| Compound | Symmetry | Case | Theory | Remark | Result |
|---|---|---|---|---|---|
| Ti6CSe2 | C2/m | -3.6% biaxial strain in the (001) plane, other dimensions held | SevenNet-l3i5 (machine-learned potential) | - | ΔE vs. the undeformed cell 40.39 meV atom⁻¹; mean biaxial stress (tension positive) -12.55 GPa |
| SrPdCu4 | P-6m2 | -0.75% biaxial strain in the (0001) plane | DFT (r2SCAN) | - | ΔE vs. the undeformed cell 0.947 meV atom⁻¹; mean biaxial stress (tension positive) -1.118 GPa |
| Cu2CdGeSe2Te2 | C2 | -2.4% biaxial strain in the (010) plane | GAM | - | ΔE vs. the undeformed cell 5.902 meV atom⁻¹; mean biaxial stress (tension positive) -1.344 GPa |
| ordered Cd0.6Zn0.4Te | Cm | -0.8% biaxial strain in the (100) plane | bond-order (force field) | - | ΔE vs. the undeformed cell 0.960 meV atom⁻¹; mean biaxial stress (tension positive) -0.619 GPa |
| KLaSn2O6 (potassium lanthanum tin oxide) | I-42m | +1% biaxial strain in the (001) plane | DFT (r2SCAN) | - | ΔE vs. the undeformed cell 2.125 meV atom⁻¹; mean biaxial stress (tension positive) 2.824 GPa |
| paramontroseite VO2 | - | -2.4% biaxial strain in the (010) plane | MACE-MPA-0 (machine-learned potential) | doubtful: it relaxed to a cell whose proportions differ from the given one's by over 8% | ΔE vs. the undeformed cell 8.598 meV atom⁻¹; mean biaxial stress (tension positive) -5.016 GPa |
| Sc3S2 (scandium sulfide) | R-3m | -4.5% biaxial strain in the (10-10) plane | PET-OMAD-S (machine-learned potential) | - | ΔE vs. the undeformed cell 37.82 meV atom⁻¹; mean biaxial stress (tension positive) -7.448 GPa |
| Gd2NiZn3 | Pmm2 | +1.5% uniaxial strain along [010], other dimensions held | PET-OMat-S (machine-learned potential) | - | ΔE vs. the undeformed cell 1.629 meV atom⁻¹; σ_uniaxial (tensile > 0) 1.734 GPa |
| ordered ZnS0.625Se0.25Te0.125 | P3m1 | +1.5% biaxial strain in the (0001) plane | Stillinger-Weber (force field) | - | ΔE vs. the undeformed cell 5.190 meV atom⁻¹; mean biaxial stress (tension positive) 2.513 GPa |
| ScHSSe | Cmc21 | +1% biaxial strain in the (010) plane | PET-MAD-S 1.6+D3(BJ) (machine-learned potential) | - | ΔE vs. the undeformed cell 1.395 meV atom⁻¹; mean biaxial stress (tension positive) 1.032 GPa |
| SrPd2SnP (strontium palladium tin phosphide) | I4mm | +2.4% biaxial strain in the (001) plane | MACE-MPA-0 (machine-learned potential) | - | ΔE vs. the undeformed cell 4.065 meV atom⁻¹; mean biaxial stress (tension positive) 1.370 GPa |
| Li5NBr2 | Immm | +3% biaxial strain in the (001) plane | DFT (PBEsol) | - | ΔE vs. the undeformed cell 6.028 meV atom⁻¹; mean biaxial stress (tension positive) 1.984 GPa |
| MgCd3Zn2S6 (magnesium cadmium zinc sulfide) | P3m1 | -3% biaxial strain in the (11-20) plane | PET-MAD-S 1.6 (machine-learned potential) | - | ΔE vs. the undeformed cell 11.21 meV atom⁻¹; mean biaxial stress (tension positive) -2.522 GPa |
| BaSnF6 (barium tin fluoride) | Fm-3m | -1.6% biaxial strain in the (111) plane | DFT (PBEsol) | - | ΔE vs. the undeformed cell 1.149 meV atom⁻¹; mean biaxial stress (tension positive) -0.351 GPa |
| Mg2Pt4B (magnesium platinum boride) | Cmmm | -3% biaxial strain in the (001) plane | PET-OMAD-S (machine-learned potential) | - | ΔE vs. the undeformed cell 31.68 meV atom⁻¹; mean biaxial stress (tension positive) -12.37 GPa |
| In2Al5As6Sb | R3m | +1.5% uniaxial strain along [1-100] | DFT (PBEsol) | - | ΔE vs. the undeformed cell 1.227 meV atom⁻¹; σ_uniaxial (tensile > 0) 1.181 GPa |
| Sb2S7 | P-1 | -1% biaxial strain in the (001) plane | rev-vdW-DF2 | - | ΔE vs. the undeformed cell 0.730 meV atom⁻¹; mean biaxial stress (tension positive) -0.404 GPa |
| ordered Sr2CaSn0.5Ge0.5Se4 | C2/m | +2.4% shear strain between [001] and [010] | DFT (PBEsol) | - | ΔE vs. the undeformed cell 2.556 meV atom⁻¹; shear stress 1.245 GPa |
| Hf2Ge (hafnium germanide) | I4/mcm | -3% uniaxial strain along [110] | MACE-MPA-0 (machine-learned potential) | - | ΔE vs. the undeformed cell 11.63 meV atom⁻¹; σ_uniaxial (tensile > 0) -6.352 GPa |
| LaZnSi2 (lanthanum zinc silicide) | P21/m | +1.5% uniaxial strain along [100] | PET-OMat-S (machine-learned potential) | - | ΔE vs. the undeformed cell 1.248 meV atom⁻¹; σ_uniaxial (tensile > 0) 1.214 GPa |
| rutile SnO2 | P42/mnm | +3% biaxial strain in the (100) plane, other dimensions held | MACE-MPA-0 (machine-learned potential) | - | ΔE vs. the undeformed cell 27.37 meV atom⁻¹; mean biaxial stress (tension positive) 10.93 GPa |
| Hf2CN4 | P-3m1 | +3% biaxial strain in the (0001) plane, other dimensions held | hybrid DFT (HSE06) | doubtful | ΔE vs. the undeformed cell 25.56 meV atom⁻¹ |
| intermetallic CoCu4In | F-43m | -0.8% biaxial strain in the (001) plane | SevenNet-0 (machine-learned potential) | - | ΔE vs. the undeformed cell 0.588 meV atom⁻¹; mean biaxial stress (tension positive) -0.881 GPa |
| intermetallic Fe3Sn2 | R-3m | -1.5% biaxial strain in the (0001) plane | MACE-MPA-0 (machine-learned potential) | - | ΔE vs. the undeformed cell 4.900 meV atom⁻¹; mean biaxial stress (tension positive) -3.437 GPa |
| intermetallic Ag2Al | Pmmn | -1.5% biaxial strain in the (001) plane | EAM (force field) | - | ΔE vs. the undeformed cell 3.800 meV atom⁻¹; mean biaxial stress (tension positive) -2.460 GPa |
| calcite-type InBO3 | - | -1% uniaxial strain along [1-100] | PET-OMat-S (machine-learned potential) | - | ΔE vs. the undeformed cell 0.738 meV atom⁻¹; σ_uniaxial (tensile > 0) -2.118 GPa |
| SiBi4Te7 | P-3m1 | -1.5% biaxial strain in the (0001) plane | rev-vdW-DF2 | - | ΔE vs. the undeformed cell 3.103 meV atom⁻¹; mean biaxial stress (tension positive) -1.017 GPa |
| scheelite SrWO4 | I41/a | -2.4% biaxial strain in the (110) plane | PET-OMAD-S (machine-learned potential) | - | ΔE vs. the undeformed cell 5.980 meV atom⁻¹; mean biaxial stress (tension positive) -2.503 GPa |
| intermetallic Ta6W | C2/m | +1.5% biaxial strain in the (010) plane | SevenNet-l3i5 (machine-learned potential) | - | ΔE vs. the undeformed cell 4.135 meV atom⁻¹; mean biaxial stress (tension positive) 2.408 GPa |
| NiAs-type ScTe | P63/mmc | +1.5% shear strain between [1-100] and [11-20] | SevenNet-0 (machine-learned potential) | - | ΔE vs. the undeformed cell 0.261 meV atom⁻¹; shear stress 0.219 GPa |
| HfZr2S5Te | P1 | -1% biaxial strain in the (001) plane | CHGNet 0.3.0+D3(BJ) (machine-learned potential) | - | ΔE vs. the undeformed cell 1.084 meV atom⁻¹; mean biaxial stress (tension positive) -0.731 GPa |
| intermetallic CoNi3Cu2 | P3m1 | +1.2% uniaxial strain along [11-20] | EAM (force field) | - | ΔE vs. the undeformed cell 0.940 meV atom⁻¹; σ_uniaxial (tensile > 0) 2.182 GPa |